Calculated properties

Compound; Symmetry; System; Functional; Remark; BEEF-vdW formation energy [eV/atom]; Standard deviation σ_BEEF of the formation energy E_f [eV/atom]; Uncertainty in the energy above the trial's reported lower-energy polymorph [meV/atom]; Ensemble probability of being more stable than the lower-energy structure reported in its trial [%]; experiment
UO6S; P2_1/c; compare: structure; BEEF-vdW; relaxed again to a volume 12% larger than its try's; -2.155; 0.175; 6; 0.00; formation enthalpy = -1845.1 kJ/mol (β, 298.15 K, solution calorimetry)